Simulation summary

## CsErCdTe<sub>3</sub> (Cmcm, #63)
r²SCAN+rVV10 results
K<sub>0</sub>: 23 GPa

## GaSnO<sub>2</sub> (R-3m, #166)
r2SCAN results
K<sub>0</sub>: 147 GPa

## BaAg<sub>4</sub>In<sub>2</sub>Al (R-3m, #166)
r2SCAN results
K<sub>0</sub>: 54 GPa

## Ta3Mn2Rh (P4/mmm)
r2SCAN results
K<sub>0</sub>: 251 GPa